First-principles data

We ran HSE06 hybrid DFT on La5NO2Se2S2 (C2/m) (remark: doubtful: it includes the strain energy of another functional's geometry) and found that its energy of mixing from La5NO2S4 and La5NO2Se4 in the C2/m structure is -3.044 meV/atom.